DFT results

According to HSE12s, tetragonal rubidium iron hydride (Rb2FeH4) (I4/mmm) has a net magnetic moment μ of 0.3 μ_B/atom.

According to HSE06 hybrid DFT, a cubic CaZrF6(001) slab (Fm-3m) (4.3 Å thin film) has an ionisation energy of 10.4 eV.

According to DFT (PBEsol), a tetragonal intermetallic Zr4PtCu(110) slab (P4/mmm) (4.6 Å thin film) has a DOS within ~0.2 eV of E_F of 1.265 states/eV per atom.

According to r2SCAN meta-GGA, an ultrathin sheet of trigonal BeTlSbCl6 (P3) (2L) (remark: doubtful) has an ionisation energy of 4.6 eV.

At the MS1 level, a Pb-for-vanadium substitution (6-fold site) in tetragonal vanadium boride (V3B2) (P4/mbm) (substituted fraction x = 1/18) shows a DOS within ~0.4 eV of E_F of 0.401 states/eV per atom.

According to HSE06 hybrid DFT, a neutral Ta self-interstitial in rhombohedral Cu3TaS3Te (R3m) (32-atom simulation cell, with respect to the elemental phases) has a defect formation enthalpy ΔH_f of 3.9 eV.

At the HSEsol level, an ultrathin sheet of YHSe2 shows an ionisation energy of 6.6 eV.

According to DFT (PBEsol), an orthorhombic intermetallic SrPtGa3(100) slab (Cmcm) (6.3 Å thin film) has a surface energy γ of 1.2 J/m2.

According to r2SCAN+SOC, a Ge-for-Al substitution (next to 6 Al and 8 Ni) in tetragonal intermetallic PtNi2CuAl4 (P4mm) (substituted fraction x = 1/16) has an energy of substitution of 1.3 eV.

According to r2SCAN meta-GGA, a neutral Ta vacancy (16-fold site) in rhombohedral intermetallic Ta4Cr9 (R-3m) (52 atoms/cell) has a DOS within ~0.4 eV of E_F of 0.830 states/eV per atom.

According to HSE06 hybrid DFT, the (100) surface of Be4CdTe5 (I-4m2) (4.1 Å film) has a surface energy γ of 0.3 J/m2.

At the DFT (PBEsol) level, orthorhombic intermetallic Ba2AuSn3 (Fmmm) shows a DOS within ~0.4 eV of E_F of 0.418 states/eV per atom.

At the HSE06 hybrid DFT level, the (100) surface plane of tetragonal manganese silver selenide (MnAg3Se4) (I-42m) (8.8 Å thin film) shows a calculated E_g of 0.0 eV.

At the HSE06 hybrid DFT level, a Zr-for-Pb substitution in orthorhombic lead oxide (PbO2) (Pnma) (substituted fraction x = 1/8) (remark: doubtful: the average over energy may be far from the value at the Fermi level itself, and can even change the other way) shows a DOS within ~0.4 eV of E_F of 0.020 states/eV per atom.

At the r2SCAN+SOC level, a tetragonal intermetallic Zr2AuAg(100) slab (I4/mmm) (6.3 Å thin film) (remark: doubtful) shows a DOS within ~0.2 eV of E_F of 1.125 states/eV per atom.

At the r2SCAN meta-GGA level, the (100) surface of La3Cu2Sn2 (Immm) (6.6 Å film) shows a net magnetic moment μ of 0.3 μ_B/atom.